Computed values

With PBEsol on r²SCAN+rVV10 geometries, we obtain for (0001)-oriented wurtzite-type AlN between Ru(0001) electrodes at zero bias (12 cation planes thick, hcp Ru strained to fit the film, abrupt single-domain model) (remark: not checked against measurements; sensitive to the k-mesh) an out-of-plane E-field in the film (negative if depolarizing) of 0.7 MV/cm.

Calculations on a shorted capacitor of polar (Pca21) Hf0.5Zr0.5O2 (001) between Mo(110) electrodes (8 cation planes thick, ordered alloy, bcc Mo strained to fit the film, abrupt single-domain model, polarization counted from cubic fluorite, with 1/2 O removed and 1/2 F added for each outermost cation at its top interface, polarized toward the top interface) with r²SCAN+rVV10 (remark: not checked against measurements) yield an out-of-plane E-field in the film (negative if depolarizing) of -0.8 MV/cm.

Calculations on a capacitor stack at 0 V (film: wurtzite GaN (0001), both electrodes: N-terminated MoN (0001)) (8 cation planes thick, NiAs-type MoN strained to fit the film, abrupt single-domain model) with self-consistent HSE06 on r²SCAN+rVV10 geometries (remark: not checked against measurements; an electrode reconstructed; carriers spilled into the film in r2SCAN+rVV10, so barriers and fields reflect a pinned band edge, not the interface; a hybrid is unreliable in the metal) yield an out-of-plane E-field in the film (negative if depolarizing) of 14.4 MV/cm.

With RPBE on r²SCAN+rVV10 geometries, we obtain for a shorted capacitor of tetragonal (P4mm) PbTiO3 (001) between SrO-ended SrRuO3(001) electrodes (17 cation planes thick, ending in TiO2, cubic perovskite SrRuO3 strained to fit the film, abrupt single-domain model, with Al in place of all the outermost cations at its top interface, polarized toward the top interface) (remark: not checked against measurements; carriers spilled into the film in r2SCAN+rVV10, so barriers and fields reflect a pinned band edge, not the interface) an out-of-plane E-field in the film (negative if depolarizing) of -2.9 MV/cm.

With LDA on r²SCAN+rVV10 geometries, we obtain for a ferroelectric Pca2_1 Hf0.5Zr0.5O2(111) film sandwiched between Ru(0001) electrodes under short-circuit conditions (6 cation planes thick, ordered alloy, hcp Ru strained to fit the film, abrupt single-domain model, polarization counted from cubic fluorite, with Y in place of all the outermost cations and 1/2 O removed for each outermost cation at its top interface, polarized toward the top interface) (remark: not checked against measurements) an out-of-plane E-field in the film (negative if depolarizing) of 1.7 MV/cm.

Calculations on a T-phase (P4mm) PbTiO3 (001) layer between two grounded Pt (001) contacts (21 cation planes thick, ending in TiO2, fcc Pt strained to fit the film, abrupt single-domain model) with PBEsol on r²SCAN+rVV10 geometries (remark: not checked against measurements; a band edge may be pinned at the Fermi level) yield an out-of-plane E-field in the film (negative if depolarizing) of -1.1 MV/cm.

Calculations on a wurtzite Al0.67Sc0.33N(0001) capacitor with short-circuited Ir(110) electrodes (8 cation planes thick, ordered alloy with zigzag chains of the rarer cation, fcc Ir strained to fit the film, abrupt single-domain model) with PBEsol on r²SCAN+rVV10 geometries (remark: not checked against measurements) yield an out-of-plane E-field in the film (negative if depolarizing) of -3.4 MV/cm.

With r²SCAN+rVV10, we obtain for (0001)-oriented wurtzite-type GaN between Ti(0001) electrodes at zero bias (8 cation planes thick, hcp Ti strained to fit the film, single domain) (remark: not checked against measurements; an electrode reconstructed; an interface reacted; carriers spilled into the film in r2SCAN+rVV10, so barriers and fields reflect a pinned band edge, not the interface) an out-of-plane E-field in the film (negative if depolarizing) of 7.2 MV/cm.

With TASK on r²SCAN+rVV10 geometries, we obtain for a short-circuited SrMoO3/KNbO3/SrMoO3 (001) capacitor with a tetragonal P4mm film and MoO2-terminated electrodes (17 cation planes thick, ending in KO, cubic perovskite SrMoO3 strained to fit the film, abrupt single-domain model) (remark: not checked against measurements; sensitive to the k-mesh; carriers spilled into the film in r2SCAN+rVV10, so barriers and fields reflect a pinned band edge, not the interface) an out-of-plane E-field in the film (negative if depolarizing) of -1.7 MV/cm.

Calculations on the ZrN/GaN/ZrN stack in short circuit ((0001)-oriented wurtzite film, Zr-terminated (111) electrodes) (8 cation planes thick, rock-salt ZrN strained to fit the film, abrupt single-domain model) with r²SCAN+rVV10 (remark: not checked against measurements; carriers spilled into the film in r2SCAN+rVV10, so barriers and fields reflect a pinned band edge, not the interface) yield an out-of-plane E-field in the film (negative if depolarizing) of 10.2 MV/cm.

Calculations on a ferroelectric Pca2_1 HfO2(001) film sandwiched between W(110) electrodes under short-circuit conditions (6 cation planes thick, bcc W strained to fit the film, abrupt single-domain model, polarization counted from cubic fluorite) with TASK on r²SCAN+rVV10 geometries (remark: not checked against measurements; the film is so thin that its interfaces distort its middle) yield an out-of-plane E-field in the film (negative if depolarizing) of 2.3 MV/cm.

Calculations on a ferroelectric Pca2_1 HfO2(001) film sandwiched between Cu(111) electrodes under short-circuit conditions (8 cation planes thick, fcc Cu strained to fit the film, abrupt single-domain model, polarization counted from cubic fluorite) with PBEsol on r²SCAN+rVV10 geometries (remark: not checked against measurements; the electrode is strained by up to 5.3%) yield an out-of-plane E-field in the film (negative if depolarizing) of 1.3 MV/cm.

With r²SCAN+rVV10, we obtain for the NbN/Ga0.67Sc0.33N/NbN stack in short circuit ((0001)-oriented wurtzite film, N-terminated (111) electrodes) (8 cation planes thick, ordered alloy with zigzag chains of the rarer cation, rock-salt NbN strained to fit the film, abrupt single-domain model) (remark: not checked against measurements; the electrode is strained by up to 6.2%; an electrode reconstructed) an out-of-plane E-field in the film (negative if depolarizing) of -2.9 MV/cm.

With r²SCAN+rVV10, we obtain for a shorted capacitor of polar (Pca21) ZrO2 (001) between O-ended RuO2(100) electrodes (8 cation planes thick, rutile RuO2 strained to fit the film, abrupt single-domain model, polarization counted from cubic fluorite, polarity named as it started) (remark: not checked against measurements; the film's middle turned into the tetragonal phase; an electrode reconstructed; sensitive to spin) an out-of-plane E-field in the film (negative if depolarizing) of 0.3 MV/cm.

Calculations on the RuAl/Al0.67Sc0.33N/RuAl stack in short circuit ((0001)-oriented wurtzite film, Al-terminated (001) electrodes) (8 cation planes thick, ordered alloy with zigzag chains of the rarer cation, CsCl-type RuAl strained to fit the film, abrupt single-domain model) with LDA on r²SCAN+rVV10 geometries (remark: not checked against measurements; the electrode is strained by up to 5.5%) yield an out-of-plane E-field in the film (negative if depolarizing) of 0.5 MV/cm.

With PBEsol on r²SCAN+rVV10 geometries, we obtain for a wurtzite Al0.67Sc0.33N(0001) capacitor with short-circuited Al(111) electrodes (16 cation planes thick, ordered alloy with zigzag chains of the rarer cation, fcc Al strained to fit the film, abrupt single-domain model) (remark: not checked against measurements; an electrode reconstructed) an out-of-plane E-field in the film (negative if depolarizing) of 0.4 MV/cm.

With TASK on r²SCAN+rVV10 geometries, we obtain for a short-circuited SrIrO3/BaTiO3/SrIrO3 (001) capacitor with a tetragonal P4mm film and SrO-terminated electrodes (17 cation planes thick, ending in TiO2, cubic perovskite SrIrO3 strained to fit the film, abrupt single-domain model) (remark: not checked against measurements) an out-of-plane E-field in the film (negative if depolarizing) of -2.2 MV/cm.

Calculations on a short-circuited TaN(001)/Hf0.5Zr0.5O2(001)/TaN(001) heterostructure with Hf0.5Zr0.5O2 in the polar orthorhombic phase (Pca2_1) (8 cation planes thick, ordered alloy, rock-salt TaN strained to fit the film, abrupt single-domain model, polarization counted from cubic fluorite) with r²SCAN+rVV10 (remark: not checked against measurements; the electrode is strained by up to 6.9%) yield an out-of-plane E-field in the film (negative if depolarizing) of -2.0 MV/cm.

With r²SCAN+rVV10, we obtain for the TaN/Zn0.67Mg0.33O/TaN stack in short circuit ((0001)-oriented wurtzite film, N-terminated (111) electrodes) (8 cation planes thick, ordered alloy with zigzag chains of the rarer cation, rock-salt TaN strained to fit the film, abrupt single-domain model) (remark: not checked against measurements; an electrode reconstructed; sensitive to the k-mesh; carriers spilled into the film in r2SCAN+rVV10, so barriers and fields reflect a pinned band edge, not the interface) an out-of-plane E-field in the film (negative if depolarizing) of 3.2 MV/cm.

Calculations on a shorted capacitor of polar (Pca21) Hf0.5Zr0.5O2 (001) between W(110) electrodes (8 cation planes thick, ordered alloy, bcc W strained to fit the film, abrupt single-domain model, polarization counted from cubic fluorite, with 1 O added for each outermost cation at its top interface, polarized toward the top interface) with r²SCAN+rVV10 (remark: not checked against measurements) yield an out-of-plane E-field in the film (negative if depolarizing) of -0.4 MV/cm.

With PBEsol on r²SCAN+rVV10 geometries, we obtain for a zero-bias junction of FE HfO2(001) (Pca2_1) with W-terminated WN(0001) on both sides (8 cation planes thick, NiAs-type WN strained to fit the film, abrupt single-domain model, polarization counted from cubic fluorite) (remark: not checked against measurements; the electrode is strained by up to 6.7%) an out-of-plane E-field in the film (negative if depolarizing) of 2.2 MV/cm.

With TASK on r²SCAN+rVV10 geometries, we obtain for a short-circuited SrRuO3/BaTiO3/SrRuO3 (001) capacitor with a tetragonal P4mm film and RuO2-terminated electrodes (17 cation planes thick, ending in BaO, at -1% biaxial strain, cubic perovskite SrRuO3 strained to fit the film, abrupt single-domain model) (remark: not checked against measurements; sensitive to spin; a band edge is near the Fermi level in r2SCAN+rVV10, so carriers may spill into the film) an out-of-plane E-field in the film (negative if depolarizing) of -3.4 MV/cm.

Calculations on a shorted capacitor of wurtzite Al0.67Sc0.33N (0001) on Pt(111) and under Al(111) (8 cation planes thick, ordered alloy with zigzag chains of the rarer cation, fcc Pt and fcc Al strained to fit the film, abrupt single-domain model, polarized toward the top interface) with TASK on r²SCAN+rVV10 geometries (remark: not checked against measurements) yield an out-of-plane E-field in the film (negative if depolarizing) of -4.6 MV/cm.

With PBEsol on r²SCAN+rVV10 geometries, we obtain for a shorted capacitor of wurtzite GaN (0001) between N-ended TaN(111) electrodes (8 cation planes thick, rock-salt TaN strained to fit the film, abrupt single-domain model) (remark: not checked against measurements; an electrode reconstructed) an out-of-plane E-field in the film (negative if depolarizing) of -1.5 MV/cm.